4H-SiC (P63mc), N on C's site next to a vacancy of Si, 4H polytype, charge -1, spin 1, on the hexagonal site of C and the quasi-cubic site of Si, about Cs symmetry, nucleus: Si with 4 C at 1.84 to 1.90 Å, 1.84 Å from the atom with the most spin, mean of 2 alike
functional: PBEsol on HSE06 geometries
remark: the isotropic part lacks core polarization
isotropic ²⁹Si hyperfine coupling a: 8.01 MHz
axial ²⁹Si hyperfine coupling b (A∥ = a + 2b): -0.66 MHz

gas-phase dissociation SiMe2(OMe)2⁺ → SiMe(OMe)2 + CH3⁺
functional: ωB97M-V//ωB97X-D3(BJ)
remark: not checked against measurements
dissociation energy at 0 K: 4.62 eV

ClF₃ adsorbate on a clean AlN(101̄0) substrate, coverage 1.08 per nm², reacted: split into Cl (on N) and 3 × F (on Al), 3 Cl-F bonds opened
functional: r2SCAN+rVV10
nonlocal dispersion term of the adsorption energy: -0.23 eV

uncovered (0001) face of cobalt, Ga atom (in C4H10Ga; bonded to 2 C, and to 3 Co of the surface) of reacted GaEt3 (split into C4H10Ga (on Co) and C2H5 (on Co)), coverage 1.19 per nm²
functional: r2SCAN on r2SCAN+rVV10 geometries
remark: other products may be lower
Bader charge of Ga (ground state): 0.79 e
Bader charge of Ga (with the core hole, counting its charge): 0.71 e
adsorbate's gain of Bader electrons with the core hole (which overstates the charge transfer): 1.00

amorphous oxide of In and Zn in the atomic ratio 1:2, In atom (neighbours O at 2.04, 2.08, 2.19, 2.19 and 2.24 Å; nearest metal Zn at 3.03 Å; 2.77 Å from the defect) at interstitial H (charge +1; as a hydroxyl; nearest metals Zn at 2.5 Å, In at 2.5 Å, In at 2.7 Å, In at 2.7 Å and In at 2.8 Å)
functional: r2SCAN
remark: not checked against measurements; a learned potential made the glass; without the cell's charged background, about 0.2 eV higher per unit of positive charge; with the core hole its sign may differ
initial-state In 1s binding-energy shift (relative to its element's mean in the defect-free film): 0.00 eV
initial-state In 1s binding-energy shift (relative to the same atom without the defect): 0.35 eV

HfF₄ in amorphous form, ligand transfer F* + SiCl4 → Cl* + SiFCl3, which hands Cl to a top Hf atom (originally bonded to 6 F), 1.39 nm² cell
functional: ωB97M-V//r2SCAN+rVV10
remark: not checked against measurements; one site of one small amorphous model
adsorption energy before reaction (negative if bound): -0.54 eV
reaction energy (from the separated reactants to the separated products): -0.35 eV
reaction energy (from the separated reactants to the adsorbed products, before desorption): -0.83 eV
desorption energy of the gaseous product: 0.49 eV

CH3CH2CH adsorbed on Ni-terminated δ-Ni2Si(100) (axes b < a < c)
functional: r2SCAN+rVV10//rev-vdW-DF2
remark: the same calculation in rev-vdW-DF2 missed its lab check
formation energy (against CH4(g) and H2(g)): 2.24 eV

low-density a-InGaZnO₄ (ρ = 5.24 g/cm³), O atom (bonded to 1 In and 2 Zn; 3.75 Å from the defect) at an O vacancy (charge +2; the missing O was bonded to 1 In and 3 Zn; nearest metals In at 2.2 Å, Zn at 2.3 Å, Zn at 2.4 Å, Zn at 2.5 Å and Ga at 3.6 Å)
functional: LAK on r2SCAN geometries
remark: such values missed their lab check; a learned potential made the glass; includes a lasting rearrangement of the glass; the sign means little, as η is near 1
quadrupole coupling C_Q of ¹⁷O: 3.83 MHz